We ran transition-state theory on rev-vdW-DF2//r²SCAN+rVV10 on the reaction [C4H9O3P]H* + Ru(EtCp)(dmpd) → [C4H9O3P]Ru(EtCp)* + Hdmpd (Ru(EtCp)(dmpd) = (2,4-dimethylpentadienyl)(ethylcyclopentadienyl)ruthenium) at a full inhibitor layer of butylphosphonic acid (bound by BuPO3H2 + OH* → PC4H10O3* + H2O; 3.4 per nm²) on amorphous SiO2 surface bearing 4.1 OH groups per nm² (1.45 nm² surface unit cell, gas-phase pressure of 10 Pa) (remark: not checked against measurements; a higher saddle may lie on the way; an unconfirmed saddle; one patch of a glass that a learned potential made; the product can fall back, so it assumes a further step that takes 1 s; the separated products may be too high; the slab has a lower form; with estimated vibrations) and found that its log10 of the net rate per site in s⁻¹, ignoring competing reactions (150 °C) is -13.3, its log10 of the net rate per site in s⁻¹, ignoring competing reactions (250 °C) is -11.9 and its log10 of the net rate per site in s⁻¹, ignoring competing reactions (350 °C) is -10.4.
We ran transition-state theory on rev-vdW-DF2//r²SCAN+rVV10 on the reaction HfCp(NMe2)3 → Hf(C5H5)(NMe2)2* + NMe2* (HfCp(NMe2)3 = (cyclopentadienyl)tris(dimethylamido)hafnium) at a full inhibitor layer of 3-hexyne (bound by hexyne → C6H9* + ½ H2; 3.2 per nm²) on bare Ru(0001) surface (1.57 nm² surface unit cell, gas-phase pressure of 10 Pa) (remark: not checked against measurements; from a constrained structure, not a true saddle; the final products' energy is unknown; the inhibitors move aside, over an unknown barrier; with estimated vibrations) and found that its log10 of the net rate per site in s⁻¹, ignoring competing reactions (150 °C) is -42.6, its log10 of the net rate per site in s⁻¹, ignoring competing reactions (250 °C) is -35.8 and its log10 of the net rate per site in s⁻¹, ignoring competing reactions (350 °C) is -31.1.
When the reaction N-H* + MoCl5 → N-MoCl4* + HCl at a full inhibitor layer of dichlorodimethylsilane (bound by SiMe2Cl2 + H* → SiC2H6Cl* + HCl; 2.6 per nm²) on amorphous Si3N4 with 4.3 NH2 and 4.3 NH per nm² (1.16 nm² cell, gas at 10 Pa) is calculated with transition-state theory on rev-vdW-DF2//r²SCAN+rVV10 (remark: not checked against measurements; from a constrained structure, not a true saddle; its edge-sharing tetrahedra may be unusually reactive; its electronic state is in doubt; one patch of a glass that a learned potential made; the slab has a lower form; with estimated vibrations), the log10 of the net rate per site in s⁻¹, ignoring competing reactions (250 °C) is -6.9, the log10 of the net rate per site in s⁻¹, ignoring competing reactions (400 °C) is -5.8 and the log10 of the net rate per site in s⁻¹, ignoring competing reactions (550 °C) is -5.1.
We ran transition-state theory on r²SCAN+rVV10 on the reaction Mo(CO)6 → Mo(CO)5* + CO at a full inhibitor layer of ethanol (bound by EtOH + OH* → C2H5O* + H2O; 5.4 per nm²), less one molecule per cell, on amorphous Al2O3 with 7.2 OH per nm² (1.11 nm² cell, gas at 10 Pa) (remark: not checked against measurements; an unconfirmed saddle; one patch of a glass that a learned potential made; the separated products may be too high; the slab has a lower form; with estimated vibrations) and found that its log10 of the net rate per site in s⁻¹, ignoring competing reactions (150 °C) is -31.4, its log10 of the net rate per site in s⁻¹, ignoring competing reactions (250 °C) is -25.5 and its log10 of the net rate per site in s⁻¹, ignoring competing reactions (350 °C) is -21.4.
When the reaction [C5H9O2]* + MoCl5 → Cl* + [C5H9O2]MoCl4* at a full inhibitor layer of pivalic acid (bound by tBuCOOH → C5H9O2* + ½ H2; 3.9 per nm²) on bare (100) face of TiN (1.78 nm² surface unit cell, gas-phase pressure of 10 Pa) is calculated with transition-state theory on r²SCAN+rVV10 (remark: not checked against measurements; each molecule is taken to wait as the bound ion; from a constrained structure, not a true saddle; the adsorbed precursor is ionized, so this holds only at about one per cell; the final products' energy is unknown; the reference layer relaxed to a lower form; with estimated vibrations), the log10 of the net rate per site in s⁻¹, ignoring competing reactions (250 °C) is -23.7, the log10 of the net rate per site in s⁻¹, ignoring competing reactions (400 °C) is -17.6 and the log10 of the net rate per site in s⁻¹, ignoring competing reactions (550 °C) is -14.8.
We ran transition-state theory on r²SCAN+rVV10 on the reaction RuO4 → RuO3* + O* at a full inhibitor layer of CF3COOH (bound by CF3COOH → C2O2F3* + ½ H2; 6.1 per nm²), less one molecule per cell, on bare Cu(111) (1.48 nm² cell, gas at 10 Pa) (remark: not checked against measurements; the inhibitors move aside, over an unknown barrier; the product can fall back, so it assumes a further step that takes 1 s; with estimated vibrations) and found that its log10 of the net rate per site in s⁻¹, ignoring competing reactions (150 °C) is -7.4, its log10 of the net rate per site in s⁻¹, ignoring competing reactions (250 °C) is -5.8 and its log10 of the net rate per site in s⁻¹, ignoring competing reactions (350 °C) is -4.8.
We ran transition-state theory on rev-vdW-DF2//r²SCAN+rVV10 on the reaction Hf(NEtMe)4 → C12H31HfN4* + H* (by C-H scission; Hf(NEtMe)4 = tetrakis(ethylmethylamido)hafnium) at a full inhibitor layer of aniline (bound by aniline → C6H6N* + ½ H2; 2.0 per nm²) on bare W(110) surface (1.48 nm² surface unit cell, gas-phase pressure of 10 Pa) (remark: not checked against measurements; an unconfirmed saddle; assumes that the H is carried off; with estimated vibrations) and found that its log10 of the net rate per site in s⁻¹, ignoring competing reactions (150 °C) is -0.3, its log10 of the net rate per site in s⁻¹, ignoring competing reactions (250 °C) is -1.7 and its log10 of the net rate per site in s⁻¹, ignoring competing reactions (350 °C) is -2.5.
We ran transition-state theory on optB88-vdW//r²SCAN+rVV10 on the reaction O-H* + HfI4 → O-HfI3* + HI at a full inhibitor layer of ethanol (bound by EtOH + OH* → C2H5O* + H2O; 5.9 per nm²), less one molecule per cell, on amorphous HfO2 surface bearing 6.7 OH groups per nm² (1.19 nm² surface unit cell, gas-phase pressure of 10 Pa) (remark: not checked against measurements; a lower path may exist; an unconfirmed saddle; one patch of a glass that a learned potential made; with estimated vibrations) and found that its log10 of the net rate per site in s⁻¹, ignoring competing reactions (150 °C) is -8.0, its log10 of the net rate per site in s⁻¹, ignoring competing reactions (250 °C) is -6.8 and its log10 of the net rate per site in s⁻¹, ignoring competing reactions (350 °C) is -6.1.
We ran transition-state theory on optB88-vdW//r²SCAN+rVV10 on the reaction SiH3(NiPr2) → SiH3* + NiPr2* (SiH3(NiPr2) = (diisopropylamino)silane) on bare Mo(110) surface (1.12 nm² surface unit cell, gas-phase pressure of 10 Pa) (remark: r2SCAN+rVV10 missed its lab check on sticking probabilities; the product can fall back, so it assumes a further step that takes 1 s; with estimated vibrations) and found that its log10 of the net rate per site in s⁻¹, ignoring competing reactions (150 °C) is -0.8, its log10 of the net rate per site in s⁻¹, ignoring competing reactions (250 °C) is -0.6, its log10 of the net rate per site in s⁻¹, ignoring competing reactions (350 °C) is -0.6 and its log10 of the net rate per site in s⁻¹, ignoring competing reactions (450 °C) is -0.5.
We ran transition-state theory on r²SCAN+rVV10 on the reaction O-H* + hexyne → O-(hexyne·H)* (hexyne = 3-hexyne) on hydroxylated (-111) surface of monoclinic ZrO2, with 4.5 bridging OH groups per nm² (1.33 nm² surface unit cell, gas-phase pressure of 10 Pa) (remark: this method missed its lab check on sticking probabilities; a lower path may exist; the product can fall back, so it assumes a further step that takes 1 s) and found that its log10 of the net rate per site in s⁻¹, ignoring competing reactions (150 °C) is -5.3, its log10 of the net rate per site in s⁻¹, ignoring competing reactions (250 °C) is -4.6, its log10 of the net rate per site in s⁻¹, ignoring competing reactions (350 °C) is -5.8 and its log10 of the net rate per site in s⁻¹, ignoring competing reactions (450 °C) is -7.0.
When the reaction [C4H9S]* + Hf(NMe2)4 → NMe2* + [C4H9S]Hf(NMe2)3 (Hf(NMe2)4 = tetrakis(dimethylamido)hafnium) at a full inhibitor layer of butanethiol (bound by BuSH → C4H9S* + H*; 5.1 per nm²) on bare C54-TiSi2(001) (1.57 nm² cell, gas at 10 Pa) is calculated with transition-state theory on optB88-vdW//r²SCAN+rVV10 (remark: not checked against measurements; from a constrained structure, not a true saddle; the final products' energy is unknown; the slab has a lower form; with estimated vibrations), the log10 of the net rate per site in s⁻¹, ignoring competing reactions (150 °C) is -52.8, the log10 of the net rate per site in s⁻¹, ignoring competing reactions (250 °C) is -44.1 and the log10 of the net rate per site in s⁻¹, ignoring competing reactions (350 °C) is -38.1.
We ran transition-state theory on HSE06-D3(BJ)//r²SCAN+rVV10 on the reaction O-H* + Hf(NMe2)4 → O-Hf(NMe2)3* + HNMe2 (Hf(NMe2)4 = tetrakis(dimethylamido)hafnium) at a full inhibitor layer of trimethoxy(propyl)silane (bound by Si(nPr)(OMe)3 + H* → SiC5H13O2* + CH4O; 2.0 per nm²), less one molecule per cell, on amorphous TiO2 surface bearing 4.1 OH groups per nm² (1.46 nm² surface unit cell, gas-phase pressure of 10 Pa) (remark: not checked against measurements; from a constrained structure, not a true saddle; one patch of a glass that a learned potential made; with estimated vibrations) and found that its log10 of the net rate per site in s⁻¹, ignoring competing reactions (150 °C) is 3.9, its log10 of the net rate per site in s⁻¹, ignoring competing reactions (250 °C) is 2.3 and its log10 of the net rate per site in s⁻¹, ignoring competing reactions (350 °C) is 1.0.